Computed values

compound	symmetry	method	remark	highest Γ-point phonon frequency [cm⁻¹]
SrRuGe3	I4mm	MACE-MPA-0 (machine-learned potential)	without LO-TO splitting	230
ZrWCoSi2	I-4m2	SevenNet-0 (machine-learned potential)	without LO-TO splitting	485
strontium gold phosphide (SrAuP)	Cmc2_1	PBEsol	without LO-TO splitting	315
Co-Cu-Al compound CoCu5Al4	C2/m	PBEsol	without LO-TO splitting	391
Ti-Ta-Ru-Al compound TiTa2Ru4Al	R-3m	PET-MAD-S 1.6 (machine-learned potential)	without LO-TO splitting	272
tungsten ruthenium cobalt silicide (WRu3CoSi5)	P4mm	PET-OMat-S (machine-learned potential)	without LO-TO splitting	448
Mo-Ru-Ni compound MoRu2Ni	Imm2	PBEsol	without LO-TO splitting	254
Ba-Pt-Pd-Ga compound Ba2PtPdGa6	R-3m	PBEsol	without LO-TO splitting	288
palladium telluride (Pd8Te)	I4/mmm	PBEsol	without LO-TO splitting	193
hafnium titanium oxide (HfTi2O)	Cmmm	PBEsol	without LO-TO splitting	553
V-Cr-Mn compound VCr2Mn	F-43m	PBEsol	without LO-TO splitting	300
Sc-Nb-Zn compound Sc2NbZn	P4/mmm	PBEsol	without LO-TO splitting	230
Ta3WMo	C2/m	PBEsol	without LO-TO splitting	232
Nb5SiAs2	I4/mcm	PET-MAD-S 1.6 (machine-learned potential)	without LO-TO splitting	373
CaPtGe	P21/c	PBEsol	without LO-TO splitting	262
Zn2SeTe	Cm	PBEsol	without LO-TO splitting	213
Co-Ni-Cu compound Co3Ni3Cu	P6_3/m	EAM (force field)	without LO-TO splitting	309
La2Pd2SiAs	P-6m2	PET-OMAD-S (machine-learned potential)	without LO-TO splitting	267
Mg-Hf-Ag compound Mg4HfAg5	P4/mmm	SevenNet-l3i5 (machine-learned potential)	without LO-TO splitting	223
Ag2HgGeSSe3	Cm	PBEsol	without LO-TO splitting	339
InBP2	P3m1	PET-OMat-S (machine-learned potential)	without LO-TO splitting	703
Ta-Pt compound Ta8Pt	Fmmm	EAM (force field)	without LO-TO splitting	150
Ga2TeSe	C2/m	rVV10	without LO-TO splitting	275
Ag-Cu compound AgCu6	R-3	PBEsol	without LO-TO splitting	232
Co-Ni compound Co4Ni3	P6_3/m	PET-OMat-S (machine-learned potential)	without LO-TO splitting	282
CdCoOS	P4/nmm	r2SCAN	doubtful; without LO-TO splitting	640
Sc-Ir-Co-Ni compound Sc4IrCoNi2	R-3m	MACE-MPA-0 (machine-learned potential)	without LO-TO splitting	234
La-Au-Cu-Ga compound LaAuCuGa2	P4/nmm	SevenNet-l3i5 (machine-learned potential)	without LO-TO splitting	206
Co-Pd-Ni compound Co2PdNi6	C2/m	SevenNet-l3i5 (machine-learned potential)	without LO-TO splitting	290
Ti-Ta-Ni-Au compound TiTaNiAu	P4mm	PET-OMat-S (machine-learned potential)	without LO-TO splitting	265
yttrium germanide (Y2Ge5)	Pmmn	PET-OMat-S (machine-learned potential)	without LO-TO splitting	245
Pd-In-Sn compound Pd3InSn	C2/m	PBEsol	without LO-TO splitting	197